## V_O defect in amorphous InGaZnO4
r²SCAN results
remark: a learned potential made the glass; not checked against measurements
standard deviation among samples of the long-range migration barrier measured from the deepest site, charge +2: 0.13 eV